Computed values

DFT (r²SCAN) run on CuPdO2 (#53), start: r²SCAN finished: band gap of the r2SCAN run from which G0W0 starts = 0.90 eV
DFT (r²SCAN) run on VGa3Sb4 (#215), start: r²SCAN finished: band gap of the r2SCAN run from which G0W0 starts = 0.78 eV
DFT (r²SCAN) run on alpha-nickel monosulfide (#194), start: r²SCAN finished: band gap of the r2SCAN run from which G0W0 starts = 0.72 eV
DFT (r²SCAN) run on MnFe2TiO6 (#146), start: r²SCAN finished: band gap of the r2SCAN run from which G0W0 starts = 0.77 eV
DFT (r²SCAN) run on infinite-layer CaCuO2, start: r²SCAN finished: band gap of the r2SCAN run from which G0W0 starts = 0.41 eV
DFT (r²SCAN) run on rhombohedral BFO, start: r²SCAN finished: band gap of the r2SCAN run from which G0W0 starts = 1.92 eV
DFT (r²SCAN) run on Mg3VS4 (#221), start: r²SCAN finished: band gap of the r2SCAN run from which G0W0 starts = 1.89 eV
DFT (r²SCAN) run on Ni7GeO12 (#146), start: r²SCAN finished: band gap of the r2SCAN run from which G0W0 starts = 0.80 eV
DFT (r²SCAN) run on TiVO3 (#161), start: r²SCAN finished: band gap of the r2SCAN run from which G0W0 starts = 0.56 eV
DFT (r²SCAN) run on NiMn(BO3)2 (#148), start: r²SCAN finished: band gap of the r2SCAN run from which G0W0 starts = 1.77 eV
DFT (r²SCAN) run on ilmenite-type NiMnO3 (#148), start: r²SCAN finished: band gap of the r2SCAN run from which G0W0 starts = 1.73 eV